HSE06 on r²SCAN geometries gives a Ga atom (bonded to 4 O; 2.92 Å from the defect) at interstitial H (charge -1; as a hydroxyl; nearest metals Zn at 2.3 Å, Zn at 2.3 Å, Zn at 2.4 Å, Zn at 2.6 Å and Zn at 2.9 Å) in a-Ga-Zn-O (cation ratio Ga:Zn = 1:5) (remark: such values missed their lab check; a learned potential made the glass; it may ionize in a larger cell; metals trap two of the electrons, and in HSE06 such forms are almost never as stable as charge +1; includes a lasting rearrangement of the glass) a quadrupole coupling C_Q of ⁷¹Ga of 13.9 MHz.